Computed values

[r2SCAN] SnSe, two-dimensional (2D) nanosheet, +1% biaxial strain in its plane (remark: doubtful: it relaxed to a cell whose proportions differ from the given one's by over 8%): IP = 4.90 eV
[HSE06@PBE] GeSe, two-dimensional (2D) nanosheet, +2% biaxial strain in its plane: IP = 4.75 eV
[LDA] PtSSe, two-dimensional (2D) nanosheet, +2.4% biaxial strain in its plane (remark: doubtful): IP = 6.23 eV
[r2SCAN] TiZrHf2N4Br4, two-dimensional (2D) nanosheet, +1.5% biaxial strain in its plane (remark: doubtful): IP = 6.78 eV